First-principles data

MACE-MPA-0+D3(BJ) (machine-learned potential) predicts that ordered Hf₀.₅Ti₀.₅O₂ [P2₁2₁2, no. 18] has a volume of 11.3 Å³ per atom. PET-MAD-S 1.6 (machine-learned potential) gives Ga substituting for Cu in YCu [Pm-3m] (1 in 16) a substitution energy of -0.92 eV.